Simulation summary

According to HSE06 (partly with r2SCAN force constants) + T-matrix and Boltzmann transport, the Sc$_{\mathrm{Si}}$ defect in β-Si$_3$N$_4$ (defect charge -1, conc. 1E20 cm-3, w/o free-carrier scattering, directional avg.) (remark: the same calculation in r2SCAN missed its lab check on dopants that give free carriers; the defect's scattering is probably a little low; this method makes the pure crystal's conductivity far too high) has a lattice thermal conductivity at 300 K (with only the defect's force-constant change) of 90.6 W/(m K).